First-principles data

Crystal, Case, Functional, Remark, Initial-state Ga 1s core-level shift (CLS) from the mean Ga binding energy in the defect-free film [eV], "Ga 1s BE shift (initial state only, same atom, defective minus pristine) [eV]"
amorphous InGaZnO4, "Ga atom (bonded to 4 O; 3.91 Å from the defect) at interstitial H (charge -1; as a hydroxyl; nearest metals Ga at 2.4 Å, Ga at 2.4 Å, Zn at 2.6 Å, Zn at 3.1 Å and Zn at 3.1 Å)", DFT (r2SCAN), "not checked against measurements; a learned potential made the glass; metals trap two of the electrons, and in HSE06 such forms are almost never as stable as charge +1; includes a lasting rearrangement of the glass; without the cell's charged background, about 0.2 eV higher per unit of positive charge; with the core hole its sign may differ", 0.39, 0.01